With MACE-MPA-0+D3(BJ) (machine-learned potential), we obtain for NaCuBi2O2S2 (P-4m2) a formation energy per atom of -0.95 eV/atom.
Calculations on In4SnSe4 (Pa-3) with GGA-PBEsol yield a formation energy per atom of -0.44 eV/atom.
With r²SCAN, we obtain for Zn5S2Se2Te (P-1) (remark: doubtful: it includes the strain energy of another functional's geometry) a formation energy per atom of -0.52 eV/atom.
Calculations on the lanthanum manganese titanium silicide LaMnTiSi2 (I-4m2) with MS-PBEl (remark: doubtful: it includes the strain energy of another functional's geometry) yield a formation energy per atom of -0.57 eV/atom.